Calculated properties

a learned potential (on structures that it relaxed and DFT didn't) run on LiF in Fm-3m, ion: Li, by: vacancy, directions: 1 finished: activation energy for lithium migration by the vacancy mechanism along the most favourable path, from a machine-learned interatomic potential = 0.69 eV